Sr8Ni7H24 (Pm-3m, No. 221)
functional: r²SCAN
K_0: 67 GPa